At the r²SCAN level, fcc Cu Σ11 (332)[1-10] symmetric tilt grain boundary containing Ti solute (solute on the Cu site 3.3 Å away from the interface plane, boundary area of 1.20 nm² per solute atom) (remark: this method missed its lab check) shows a solute binding energy relative to a substitutional site in bulk Cu, negative if bound of -0.08 eV.